Computed values

Rh (Fm-3m, No. 225), Ta on Rh's site at the top of the slip by 1/6[11-2] on (111)
functional: RPBE on r2SCAN geometries
remark: not checked against measurements
ΔE_seg (site adjacent to the fault plane, nearest position, negative = segregation favored): 0.010 eV
minimum segregation energy among sites near the fault, negative if attractive: -0.134 eV

Ir (Fm-3m, No. 225), Nb on Ir's site at the intrinsic stacking fault on (111)
functional: DFT-r2SCAN
remark: not checked against measurements
ΔE_seg (site adjacent to the fault plane, nearest position, negative = segregation favored): -0.348 eV

Ru (P63/mmc), Zn on Ru's site at the I1 stacking fault on (0001)
functional: DFT-r2SCAN
remark: not checked against measurements; the reference site may not be converged
ΔE_seg (site adjacent to the fault plane, nearest position, negative = segregation favored): -0.304 eV

Nb (Im-3m, No. 229), Au on Nb's site at the coherent twin boundary on (112), laterally displaced from the ideal structure
functional: PBEsol on r2SCAN geometries
remark: not checked against measurements
ΔE_seg (site adjacent to the fault plane, nearest position, negative = segregation favored): -0.016 eV

Si₂Ta (P6₂22, No. 180), Nb on Ta's site at the stacking fault on (0001), 1/6[2-1-10] translation across the fault plane
functional: DFT-r2SCAN
remark: not checked against measurements
ΔE_seg (site adjacent to the fault plane, nearest position, negative = segregation favored): -0.008 eV
change in fault energy per 1% of sites, estimated for a dilute random solid solution: 0.3 mJ/m²

WSi2 (I4/mmm), Al on W's site at the stacking fault on (110), with a shift of 1/4[1-11]
functional: RPBE on r2SCAN geometries
remark: not checked against measurements
ΔE_seg (site adjacent to the fault plane, nearest position, negative = segregation favored): -0.214 eV

CSi (F-43m, No. 216), Pb on Si's site at the extrinsic stacking fault on (111), defect charge of 0
functional: PBEsol on r2SCAN geometries
remark: not checked against measurements
ΔE_seg (site adjacent to the fault plane, nearest position, negative = segregation favored): 0.056 eV
minimum segregation energy among sites near the fault, negative if attractive: -0.042 eV

CdS (P6₃mc, No. 186), interstitial He at the I2 stacking fault on (0001), defect charge of 0
functional: HSE06 on r2SCAN geometries
remark: not checked against measurements
segregation energy for the most stable site in the planar fault, with negative values meaning binding: 0.134 eV
minimum segregation energy among sites near the fault, negative if attractive: -0.001 eV

W (Im-3m, No. 229), Pt on W's site at the top of the slip by 1/2[1-11] on (110)
functional: PBEsol on r2SCAN geometries
remark: not checked against measurements; the reference site may not be converged
ΔE_seg (site adjacent to the fault plane, nearest position, negative = segregation favored): -1.229 eV

Hf (P6₃/mmc, No. 194), Li on Hf's site at the I2 stacking fault on (0001)
functional: DFT-r2SCAN
remark: not checked against measurements
ΔE_seg (site adjacent to the fault plane, nearest position, negative = segregation favored): -0.092 eV

Ta (Im-3m, No. 229), La on Ta's site at the top of the slip by 1/2[1-11] on (110)
functional: RPBE on r2SCAN geometries
remark: not checked against measurements
ΔE_seg (site adjacent to the fault plane, nearest position, negative = segregation favored): -0.457 eV

InP (F-43m, No. 216), B on In's site at the antiphase boundary on (110), translated along the interface relative to the ideal geometry, total charge 0
functional: HSE06 on r2SCAN geometries
remark: not checked against measurements; the reference site may not be converged
ΔE_seg (site adjacent to the fault plane, nearest position, negative = segregation favored): -0.306 eV

TiN (Fm-3m), Pd on Ti's site at the top of the slip by 1/2[1-10] on (110)
functional: PBEsol on r2SCAN geometries
remark: not checked against measurements; a lower structure may be missing
ΔE_seg (site adjacent to the fault plane, nearest position, negative = segregation favored): -1.629 eV
minimum segregation energy among sites near the fault, negative if attractive: -1.602 eV

one W atom filling a single Co vacancy 0.9 Å beneath the Co/Si-terminated (100) facet of CoSi
functional: rev-vdW-DF2
remark: this method missed its lab check on pure metals
E_seg (vs. equivalent site 4.3 Å deep, negative when this site is preferred): -0.90 eV

AlRu (Pm-3m, No. 221), Co on Ru's site at the top of the slip by [001] on (110)
functional: RPBE on r2SCAN geometries
remark: not checked against measurements; the reference site may not be converged; the straight path's top, though a path that relaxes sideways is lower
ΔE_seg (site adjacent to the fault plane, nearest position, negative = segregation favored): 0.253 eV
minimum segregation energy among sites near the fault, negative if attractive: -0.005 eV

Au (Fm-3m, No. 225), interstitial H at the intrinsic stacking fault on (111)
functional: PBEsol on rescaled r2SCAN geometries (VASP)
remark: not checked against measurements
segregation energy for the most stable site in the planar fault, with negative values meaning binding: -0.043 eV